First-principles data

Within GGA-PBEsol, the band of the umbrella of CH3 bonded to Si (8 modes per cell) on α-cristobalite SiO2(101) with 4.9 Si-CH3 per nm² (1.6 nm² cell) (remark: not checked against measurements) is found to have a per-cell infrared absorption intensity for light polarized normal to the surface of 170 km/mol. Within rev-vdW-DF2, the band of the bend of OH bonded to Hf (one mode per cell) at the reacting site before the step O-H* + MoO2Cl2 → O-MoO2Cl* + HCl on a-HfO2 with 6.7 surface OH sites per nm² (1.2 nm² cell) (remark: not checked against measurements; one small patch, and a learned potential made the glass) is found to have a per-cell infrared absorption intensity for light polarized normal to the surface of 9.8 km/mol. The band of the bend of OH bonded to two Al (the 2nd highest in wavenumber of 3 such; one mode per cell) at the reacting site before the step O-H* + HfCl4 → O-HfCl3* + HCl on a-Al2O3 with 7.2 surface OH sites per nm² (1.1 nm² cell) was studied in GGA-PBEsol (remark: not checked against measurements; one small patch, and a learned potential made the glass; other bonds also changed, which the equation doesn't show; rough, from few k-points), where its IIR per cell (in-plane, x + y) equals 79 km/mol. The band of the Hf-N stretch of NH2 bonded to Hf (mixed with the motion of the slab's own bonds; one mode per cell) at the reacting site after the step N-H* + N-Hf(NH2)3* → (N)2Hf(NH2)2* + NH3 (earlier: HfCl4 binds at N-H and loses Cl as HCl, then NH3 replaces the grafted group's Cl with NH2, releasing HCl (three times)) on β-Si3N4(0001) with 6.0 NH2/nm² and 6.0 NH/nm² (1.5 nm² cell) was studied in rev-vdW-DF2 (remark: not checked against measurements; the product may have lower forms; less sure, as it couples to atoms that were held), where its per-cell infrared absorption intensity for light polarized normal to the surface equals 16 km/mol. The band of the bend of OH bonded to Hf and three Mg (one mode per cell) at the reacting site after the step O-H* + Hf(NMe2)4 → O-Hf(NMe2)3* + HNMe2 on MgO(111) surface carrying 13.1 bridging OH groups per nm² (0.9 nm² cell) was studied in rev-vdW-DF2 (remark: not checked against measurements; the product may have lower forms), where its per-cell infrared absorption intensity for light polarized normal to the surface equals 42 km/mol. Within r2SCAN+rVV10, the band of the bend of OH bonded to Ga (mixed with the bend of OH bonded to two Zn; the lower in wavenumber of 2 such; one mode per cell) at the reacting site before the step O-H* + O-AlCl2* → (O)2AlCl* + HCl (earlier: AlCl3 monomer binds at O-H and loses Cl as HCl) on amorphous InGaZnO4 with 6.9 OH per nm² (1.2 nm² cell) (remark: not checked against measurements; one small patch, and a learned potential made the glass; other bonds also changed, which the equation doesn't show) is found to have a per-cell infrared absorption intensity for light polarized normal to the surface of 0.2 km/mol. Within r2SCAN+rVV10, the band of the symmetric N-H stretch of NH2 bonded to Si (2 modes per cell) at the reacting site before the step N-H* + Hf(NEtMe)4 → N-Hf(NEtMe)3* + HNEtMe on Si(100)-(2×1) with 0.5 ML NH2 and 0.5 ML H (one of each on every dimer, NH2 all on one side of the row) (1.2 nm² cell) (remark: not checked against measurements) is found to have a per-cell infrared absorption intensity for light polarized normal to the surface of 6.9 km/mol. Within rev-vdW-DF2, the band of the W-Cl stretch of Cl bonded to Ru and W (one mode per cell) at the reacting site after the step WCl4* → WCl3* + Cl* (earlier: WCl5 dissociates at its bond to Cl) on Ru(0001) with no preadsorbed species (1.0 nm² cell) (remark: not checked against measurements; the product may have lower forms) is found to have a per-cell infrared absorption intensity for light polarized normal to the surface of 1.7 km/mol.